Calculated properties

Tm2O2S(0001)/Bi2Se3(0001) by r2SCAN+rVV10 with HSE06 band edges (remark: 4f levels left out) -> valence band step from Bi2Se3 to Tm2O2S -0.152 eV, conduction band step from Bi2Se3 to Tm2O2S 3.76 eV
Fm-3m BaF2(110) on Fm-3m Cs2GeF6(110) by r2SCAN+rVV10 with HSE06 band edges -> valence band step from Cs2GeF6 to BaF2 0.943 eV, conduction band step from Cs2GeF6 to BaF2 0.985 eV
CaMg2Sb2(10-11)/TiO2(101) [P42/mnm], coincidence cell 4 by r2SCAN+rVV10 with HSE06 band edges -> valence band step from TiO2 to CaMg2Sb2 3.05 eV, conduction band step from TiO2 to CaMg2Sb2 0.848 eV
P63/mmc WSe2(0001) on P-421m BaSe3(100) by r2SCAN+rVV10 with HSE06 band edges -> valence band step from BaSe3 to WSe2 0.920 eV, conduction band step from BaSe3 to WSe2 0.478 eV
SrO(100)/AlInN2(010) [wurtzite (10-10)] by r2SCAN+rVV10 with HSE06 band edges -> valence band step from AlInN2 to SrO -1.11 eV, conduction band step from AlInN2 to SrO 1.15 eV
SrCaSn(100)/SrSe(100) by r2SCAN+rVV10 with HSE06 band edges -> valence band step from SrSe to SrCaSn 2.67 eV, conduction band step from SrSe to SrCaSn 0.350 eV
C2/c Bi2Se3O10(100) on Fm-3m PbF2(111) by r2SCAN+rVV10 with HSE06 band edges -> valence band step from PbF2 to Bi2Se3O10 -0.630 eV, conduction band step from PbF2 to Bi2Se3O10 -1.37 eV
Pbca HfO2(010) on Pca21 ZrO2(100) by r2SCAN+rVV10 with HSE06 band edges -> valence band step from ZrO2 to HfO2 -0.289 eV, conduction band step from ZrO2 to HfO2 0.220 eV
F-43m SiC(100) on P-421m AgYTe2(001) by r2SCAN+rVV10 with HSE06 band edges -> valence band step from AgYTe2 to SiC -1.50 eV, conduction band step from AgYTe2 to SiC -0.710 eV
RbGeI3(110)/InP(110) by r2SCAN+rVV10 with HSE06 band edges -> valence band step from InP to RbGeI3 0.186 eV, conduction band step from InP to RbGeI3 -0.838 eV
Pm-3m CsPbCl3(100) on F-43m InP(100), fit 2 by r2SCAN+rVV10 with HSE06 band edges -> valence band step from InP to CsPbCl3 0.219 eV, conduction band step from InP to CsPbCl3 0.389 eV
HfO2(011) [Pbca]/CaPdF6(01-12) by r2SCAN+rVV10 with HSE06 band edges -> valence band step from CaPdF6 to HfO2 2.04 eV, conduction band step from CaPdF6 to HfO2 3.62 eV